- Hf2Au, (001) slab, approximately 12 Å thick: DFT (LDA) electron work function 4.26 eV
- ZrTiO4, (100) slab, approximately 8 Å thick: DFT-PBE IP 6.81 eV
- Sb2SeTe2 in R3m, no. 160, isolated sheet, 2-layer stack: r²SCAN+D3(BJ) (remark: doubtful) EA 3.98 eV
- VCrSe2 in P-3m1, no. 164: vdW-DF-cx (remark: not the ground state) calculated VBM–CBM gap 0.00 eV
- YSc2AlN4 in P2/m, no. 10: DFT-PBE compression modulus 187 GPa
- Cd2Hg3Se2Te3 in Cm, no. 8, (010) facet, 6.9-Å-thick slab: DFT-PBE EA 4.26 eV
- CaMn2Ge2 in I4/mmm, no. 139, (100) facet, 5.9-Å-thick slab: DFT-PBEsol magnetic moment 1.00 μB/atom
- Ge2SeTe in Cm, (010) surface, 8.1 Å film: HSE06@PBE calculated VBM–CBM gap 1.22 eV
- TaMoSSe3 in P3m1, no. 156, ε_biaxial = +1%, strain plane (0001): PBE+D3(BJ) (remark: doubtful) density of states within about 0.4 eV of the Fermi energy 0.375 states/eV per atom
- Fe3Rh3SiGe2 in P-6: SevenNet-l3i5 (machine-learned potential) (remark: doubtful: the cell and its end members may not have kept one structure) enthalpy of mixing ΔH_mix from the P-62m end members FeRhGe and FeRhSi 17.50 meV/atom
- fluorite-type LuH2: DFT-PBEsol density of states within about 0.2 eV of the Fermi energy 0.196 states/eV per atom, Fermi velocity averaged over the Fermi surface 7.111 10⁵ m/s
- Zr2S2SeTe in Pm, no. 6: DFT (LDA) (remark: doubtful: it includes the strain energy of another functional's geometry) formation energy per atom -1.39 eV atom⁻¹